Computed values

Ag1 Br6 Cs2 Na1 (I4/m, no. 87) | r²SCAN+rVV10 | total magnetic moment per atom: 0.00 μB/atom
antimony trisulfide (Cm, no. 8) | r2SCAN | total magnetic moment per atom: 0.00 μB/atom
Cs1 Hf2 Lu1 O6 (P-3m1, no. 164) | HSEsol | total magnetic moment per atom: 0.00 μB/atom
Na1 P1 S2 Se1 (P2_1, no. 4) | r2SCAN | total magnetic moment per atom: 0.00 μB/atom
B2 Mn2 W1 (Amm2, no. 38) | r2SCAN | total magnetic moment per atom: 0.00 μB/atom
Cu1 Lu1 O2 (P6_3/mmc, no. 194) | r²SCANh | total magnetic moment per atom: 0.00 μB/atom
KMgH3 (Pm-3m) | r²SCAN+rVV10 | total magnetic moment per atom: 0.00 μB/atom
C3 Mn1 U2 (Immm, no. 71) | r2SCAN | total magnetic moment per atom: 0.00 μB/atom
Tl3Fe5O10 (R3) | r²SCAN+U | total magnetic moment per atom: 0.28 μB/atom
barium tetrafluorobromate (I422, no. 97) | PBEsol | total magnetic moment per atom: 0.00 μB/atom
N4 Se3 Th4 (Amm2, no. 38) | r2SCAN | total magnetic moment per atom: 0.00 μB/atom
I1 Ir1 Se1 (P6_3mc, no. 186) | r²SCAN+rVV10 | total magnetic moment per atom: 0.00 μB/atom
Ba4S3Cl2 (R-3m) | r2SCAN | total magnetic moment per atom: 0.00 μB/atom
Cl5 Fe1 K1 Rb1 (Pmmm, no. 47) | r²SCAN+U | total magnetic moment per atom: 0.00 μB/atom
K1 O2 V1 (I-42d, no. 122) | PBEsol | total magnetic moment per atom: 0.50 μB/atom
EuCdSb2 (I4/mmm) | r²SCAN+rVV10 | total magnetic moment per atom: 0.00 μB/atom